Simulation summary

vdW-DF3-opt2 gives a (100)-oriented surface of Ga2PdRhLa (space group P4/nmm, no. 129) (8.7 Å film) an E_vac − EF of 4.0 eV.
HSE predicts that a (100) film of Ta4Mo (about 11 Å thick ({210} on the underlying cubic axes)) has an E_vac − EF of 4.0 eV.
r²SCAN predicts that the (11-20) surface of Ru2Rh2Co3 (space group R3m) (5.2 Å film) (remark: doubtful) has an E_vac − EF of 4.4 eV.
GGA-PBEsol predicts that the (110) surface of K2Pd2CoS4 (space group Fmmm) (10.5 Å film) has an E_vac − EF of 4.1 eV.
HSE predicts that the (001) surface of LaIn3Bi2 (space group C2/c) (13.8 Å film) has an E_vac − EF of 4.1 eV.
HSE06+D3(BJ) predicts that a sheet of Sc2PTe2 (space group R-3m) (3 layers) (remark: doubtful) has an E_vac − EF of 5.8 eV.
GGA-PBEsol predicts that a substitutional Ge impurity at the Bi site in a sheet of BiZnCu (1 in 8) (remark: doubtful) has an E_vac − EF of 4.0 eV.
SCAN+rVV10 predicts that the (001) surface of In5As3Sb2 (space group C2/m) (13.1 Å film) has an E_vac − EF of 4.5 eV.
r2SCAN+SOC gives the (100) surface of CaPt2GeSi (space group P4/nmm) (10.6 Å film) an E_vac − EF of 4.1 eV.
HISS predicts that a (11-20)-oriented surface of SnCuZr (space group P-6m2, no. 187) (8.8 Å film) has an E_vac − EF of 4.3 eV.
HSE12+SOC predicts that a (100) film of SrAuP (about 8 Å thick (on the ordered crystal's own axes), with Hg for the outermost Au) (remark: doubtful: this k-mesh is coarse for a metal) has an E_vac − EF of 3.2 eV.
GGA-PBEsol gives a (010)-oriented surface of Mn2ScYCSi2 (space group Cm, no. 8) (3.7 Å film) (remark: doubtful: this method may have relaxed the cell to another structure than the given one) an E_vac − EF of 4.0 eV.
WC gives a (100)-oriented surface of PtLaGe3 (space group I4mm, no. 107) (4.5 Å film) an E_vac − EF of 4.3 eV.
HISS gives a (100)-oriented surface of Ga2PtZr2 (space group P4/mbm, no. 127) (13.0 Å film) an E_vac − EF of 3.5 eV.
HSEsol gives a (100)-oriented surface of Al2MoTi (space group Imm2, no. 44) (12.2 Å film) an E_vac − EF of 4.1 eV.
MS-PBEl gives a (100) film of Fe4NbB2 (about 8 Å thick (on the ordered crystal's own axes), with Os for the outermost Fe) an E_vac − EF of 5.0 eV.
r²SCAN predicts that the (010) surface of LaNi2Al5 (space group Immm) (17.5 Å film) has an E_vac − EF of 4.0 eV.
r²SCAN predicts that a (11-20)-oriented surface of CoMn3V2Si2 (space group R3m, no. 160) (7.9 Å film) (remark: doubtful) has an E_vac − EF of 4.8 eV.
r²SCAN gives a (010)-oriented surface of Sn5In4 (space group C2/m, no. 12) (9.6 Å film) an E_vac − EF of 4.1 eV.
TASK predicts that a (101) film of LaYAu4 (about 10 Å thick) has an E_vac − EF of 3.8 eV.
r2SCAN+SOC predicts that a (110)-oriented surface of Zr3HfN4 (space group P4/mmm, no. 123) (11.4 Å film) has an E_vac − EF of 2.1 eV.
r²SCAN gives a (110) film of ZnW2Ti3 (about 9 Å thick) an E_vac − EF of 4.7 eV.
GGA-PBEsol predicts that the (100) surface of Ta2MoGa2 (space group P4/mbm) (6.7 Å film) has an E_vac − EF of 4.5 eV.
HSE predicts that a (10-10)-oriented surface of Ga3FeLa3Ge2 (space group P-62m, no. 189) (18.5 Å film) has an E_vac − EF of 2.9 eV.